First-principles data

Task: estimate the r2SCAN result for Ge6 Si5 Sn1 (space group Cm).
Answer: calculated VBM–CBM gap 0.6 eV

Q: What does GW (G₀W₀@LDA) give for zinc-blende gallium nitride (+1% equibiaxial strain in (001))?
A: The calculated VBM–CBM gap is 2.9 eV.
In the lab, unstrained GaN (zinc blende, F-43m) shows a band gap of 3.28 eV (direct).